Simulation summary

Calculations on antifluorite dimagnesium carbide (biaxially strained by -1.5% in the (001) plane) with r²SCAN+D4 yield a static dielectric constant ε0 of 14.1.
With r²SCAN+D3(BJ)-ATM, we obtain for Mg2LiCuV2O8 (Amm2) a static dielectric constant ε0 of 9.8.
With PBEsol, we obtain for ScGe2TaO8 (I-4m2) a static dielectric constant ε0 of 16.7.
Calculations on thortveitite-type scandium disilicate (biaxially strained by -1.5% in the (100) plane) with r²SCAN yield a static dielectric constant ε0 of 9.7.
Calculations on ordered BaTe0.25Se0.75 (R-3m) with r²SCAN yield a static dielectric constant ε0 of 12.2.
With r²SCAN, we obtain for ZnCd5Te6 (P31m) (remark: doubtful) a static dielectric constant ε0 of 10.4.
Calculations on CsClF6 (R-3) with PBEsol yield a static dielectric constant ε0 of 9.1.
With r²SCAN+D4, we obtain for calcium fluoride (Fm-3m) (uniaxially strained by +2% along [110]) a static dielectric constant ε0 of 7.3. Experiment gives unstrained CaF2 (fluorite, Fm-3m) a static permittivity of 6.8 (298 K, colourless).
Calculations on KNaSe (P4/nmm) with r²SCAN+D4 yield a static dielectric constant ε0 of 7.8.
Calculations on Rb2K3NaO2Te (Pmm2) with r²SCAN (remark: doubtful) yield a static dielectric constant ε0 of 7.0.
Calculations on Cs2GeF2Cl4 (I4/mmm) with r²SCAN+D3(BJ) yield a static dielectric constant ε0 of 5.5.
Calculations on Rb3CdH5 (I4/mcm) (+2.4% equibiaxial strain in (001), other strain components zero) with PBEsol yield a static dielectric constant ε0 of 10.6.
Calculations on NaPCO (R-3) with r²SCAN yield a static dielectric constant ε0 of 6.0.
Calculations on MgY2SiO6 (R-3) with LDA yield a static dielectric constant ε0 of 26.4.
Calculations on K2YBiS4 (P2/m) with PBEsol yield a static dielectric constant ε0 of 18.4.
With PBEsol, we obtain for ordered Cs0.5Na0.5S (Imm2) a static dielectric constant ε0 of 5.6.
Calculations on Cs2TeCl2Br4 (I4/mmm) with PBEsol yield a static dielectric constant ε0 of 8.4.
With r²SCAN, we obtain for AgLiSn2Br6 (R3) a static dielectric constant ε0 of 13.2.
Calculations on ScInO3 (Pna21) with r²SCAN yield a static dielectric constant ε0 of 17.8.
Calculations on KHI2 (P63/mmc) with r²SCAN+D3(BJ) yield a static dielectric constant ε0 of 8.8.
Calculations on K3TaSe3S (Cm) with PBEsol yield a static dielectric constant ε0 of 7.9.
With PBEsol, we obtain for beta-gallium(III) oxide (biaxially strained by +3% in the (010) plane) a static dielectric constant ε0 of 12.5. As measured, unstrained Ga2O3 (C2/m) has a static permittivity of 10 (approximate).
Calculations on Cs2PdS2 (Immm) with PBEsol yield a static dielectric constant ε0 of 10.1.
Calculations on Li2AcAlSe3S (Cm) with PBEsol yield a static dielectric constant ε0 of 13.3.